{"compound": "KBeBO3", "space_group": "C2/m", "method": "r2SCAN+rVV10", "lowest zone-centre optical mode frequency [cm^-1]": 90, "highest Γ-point phonon frequency including LO–TO splitting [cm^-1]": 1430}
{"compound": "α-NaNH2", "method": "r2SCAN, of the electrons alone, at long wavelengths", "index of refraction": 1.551, "linear birefringence": 0.126}
{"compound": "Li2PdZn", "space_group": "F-43m", "system": "wavelength: 633, thickness: 10", "method": "PBE", "smallest eigenvalue of the plasma frequency tensor [eV]": 6.38, "reflectance at 633 nm [%]": 76, "plasmonic quality factor −ε1/ε2 at 633 nm": 1.62, "CIE L*": 86, "CIE a*": 5, "yellowness (b*)": 9}
{"compound": "HgTi2Si2N5", "space_group": "R-3m", "method": "r2SCAN+rVV10", "calculated bandgap energy [eV]": 0.0}
{"compound": "TiMoB2O8", "space_group": "I-4m2", "method": "r2SCAN", "magnetic moment per atom [μB/atom]": 0.0}
{"compound": "YbSiF6", "space_group": "R-3m", "method": "r2SCAN", "ρ [g/cm³]": 5.97, "energy above the convex hull of competing phases [meV/atom]": -15, "cohesive energy [eV per atom]": 5.16}
{"compound": "NaScAs2O7", "space_group": "C2", "system": "no spin", "method": "r2SCAN", "formation enthalpy [eV per atom]": -2.1}
{"compound": "RbCu3Br4", "space_group": "I222", "method": "r2SCAN+rVV10", "lowest zone-centre optical mode frequency [cm^-1]": 19, "highest Γ-point phonon frequency including LO–TO splitting [cm^-1]": 296}
{"compound": "Zr3IrGa5", "space_group": "P-62m", "method": "r2SCAN", "formation enthalpy [eV per atom]": -0.7}
{"compound": "LaYS", "space_group": "P4/nmm", "method": "r2SCAN", "magnetic moment per atom [μB/atom]": 0.2}
{"compound": "PTeI", "space_group": "R3m", "method": "HSE06+D3", "calculated minimum direct band gap [eV]": 1.26, "ρ [g/cm³]": 5.70, "energy above the convex hull of competing phases [meV/atom]": 127}
{"compound": "Na3BP2", "space_group": "P21/c", "method": "r2SCAN+rVV10", "pressure derivative of the average refractive index (dn/dP) [10⁻³ per GPa]": 17.74, "maximum stress-optic coefficient [per TPa]": 87.68, "maximum M2 (longitudinal acoustic mode) [10⁻¹⁵ s³/kg]": 27.19, "maximum Brillouin figure of merit n⁷p²/(ρv) [10⁻⁹ m² s/kg]": 1362}